Task: estimate the r²SCAN result for SrNiAs₂ [Cmcm].
Answer: width of hyperbolic range 0.00 eV and mean interband ε2 from 800 to 2500 nm 28